DFT results

PET-OMat-S (machine-learned potential) run on TiCe3Sb5 (P63/mcm), antimony-site cadmium (8-fold site), 1 in 20 finished: ΔE_sub = 1.1 eV
N12 run on Zn3Hg2CdTe6 (Cm), neutral zinc vacancy (site 1 of 3), 36-atom cell, from the pure elements (remark: doubtful: it includes the strain energy of another functional's geometry) finished: ΔE_f = 2.2 eV
PBEsol run on SmMn6Ge6 (P6/mmm), Al substituting for Ge (site 2 of 3), 1 in 18 (remark: doubtful) finished: ΔE_sub = 0.9 eV
AM05 run on Hf2MoPd (Fm-3m), neutral Hf-on-Mo antisite, 32-atom cell finished: electronic density of states near the Fermi level (within about 0.4 eV) = 0.648 states/eV per atom
HSE06 run on Sr2CN2F2 (11-20) surface (P-3m1), 10.0 Å film finished: ionization potential (IP) = 4.6 eV
PBEsol+DMFT run on Zr5Ni2Pt (P-4m2) finished: largest screened d-shell local moment in the paramagnetic phase = 0.061 μ_B, largest instantaneous d-electron local moment = 1.067 μ_B, quasiparticle mass enhancement = 1.102
SevenNet-0+D3(BJ) (machine-learned potential) run on InBN2 (I-42d), (110) surface, 6.3 Å film finished: surface energy γ = 1.0 J m⁻²
PBEsol run on WLiNa3O5 (100) surface (P-1), 10.4 Å film finished: calculated lowest direct bandgap = 2.549 eV
SevenNet-l3i5 (machine-learned potential) run on MoTa2 (P4/nmm) finished: V/N = 17 A^3/atom
BEEF-vdW run on ZnBa2O3 (C2/c), zinc-site gold, 1 in 4 (remark: doubtful: it includes the strain energy of another functional's geometry) finished: ΔE_sub = 3.4 eV
PET-OMAD-S (machine-learned potential) run on LaYMo2N6 (Pm) finished: V/N = 16 A^3/atom
HSE06 run on PtHf2Se4Te2, neutral tellurium vacancy (next to 3 Hf) in a sheet, 27-atom cell (remark: doubtful) finished: EA = 4.8 eV
PBEsol run on TiHf2C2 (100) surface (C2/m), 9.5 Å film finished: vacuum work function = 3.2 eV
v2-sregTM run on Al4La3Ge2 (010) surface (C2/m), 6.5 Å film finished: vacuum work function = 3.9 eV
SevenNet-0 (machine-learned potential) run on Pb2K2O3 (I213), oxygen-site chlorine, 1 in 12 finished: ΔE_sub = 0.5 eV
HSE06 run on Al2Ga3N2Sb2P (Cm) (remark: doubtful: it includes the strain energy of another functional's geometry) finished: ΔH_mix relative to Ga3Al2N2P3 (Cm) and Ga3Al2N2Sb3 (Cm) = 45.69 meV atom⁻¹
LDA run on Al4Cr (100) surface (I4/m), 9.7 Å film finished: vacuum work function = 4.7 eV
r²SCAN run on Lu3Te2SeH3 (R32) finished: directional harmonic mean hole mass ⟨1/m_h*⟩⁻¹ = 0.196 m0, G_VRH = 58.85 GPa, VRH Young's modulus = 142.1 GPa, ΔH_mix relative to LuTeH (P-6m2) and LuSeH (P-6m2) = 24.75 meV atom⁻¹, Poisson's ratio (Hill) = 0.207, longitudinal wave speed c_L in a polycrystal = 4.186 km s⁻¹
PBEsol run on V3Mo (Fm-3m), neutral Mo vacancy, 32-atom cell finished: electronic density of states near the Fermi level (within about 0.4 eV) = 1.368 states/eV per atom
HSE06 run on Ga2SeSTe (Cc) finished: V/N = 28 A^3/atom
r2SCANh run on TiRbKBrCl5 (Imm2) (remark: doubtful: it includes the strain energy of another functional's geometry) finished: ΔH_mix relative to Rb2TiBrCl5 (I4mm) and K2TiBrCl5 (I4mm) = 1.014 meV atom⁻¹
r²SCAN run on Ti5As2S (Pbam) finished: calculated electronic band gap = 0.0 eV
PBEsol run on PtK2I2Br2 (Cmmm) (remark: doubtful) finished: relative permittivity ε_r (electronic contribution, averaged over directions) = 3.615, polarization-averaged long-wavelength refractive index = 1.901
MS1 run on AgNiMg2 (P4/mmm) finished: electronic density of states near the Fermi level (within about 0.4 eV) = 0.414 states/eV per atom
PBEsol+DMFT run on NiCo7Ru4 (P3m1), ruthenium-site copper (site 3 of 4), 25% Cu finished: largest screened d-shell local moment in the paramagnetic phase = 0.882 μ_B, largest instantaneous d-electron local moment = 1.665 μ_B
HSE06@PBE run on AlSe (P63mc), nanosheet, 1 layer finished: ionization potential (IP) = 6.3 eV
HSE06 run on Y7Pd2Se2 (Imm2), (010) surface, 22.7 Å film finished: calculated electronic band gap = 0.0 eV
optB88-vdW run on Pt3TeSSe4 (P3m1) finished: electronic density of states near the Fermi level (within about 0.4 eV) = 0.258 states/eV per atom
TM run on high-pressure delta-V2O5, oxygen-site chlorine (site 1 of 3), 10% Cl finished: cell spin magnetic moment = 1 μ_B, maximum atom-resolved spin moment = 0.567 μ_B
PBEsol run on AuRh2La2 (Cmmm) finished: elastic-constant Debye temperature T_D = 183.0 K
SevenNet-0 (machine-learned potential) run on cubic GaPu3 (311) surface, 6.7 Å film (remark: not the ground state) finished: surface energy γ = 0.6 J m⁻²
M06-SX run on Ag2TeI4 (I4/m), tellurium-site arsenic, 1 in 4 finished: calculated max. energy gap near E_F = 1.710 eV, calculated energy separation between the highest filled and lowest empty states = 1.710 eV, cell spin magnetic moment = 1 μ_B, maximum atom-resolved spin moment = 0.441 μ_B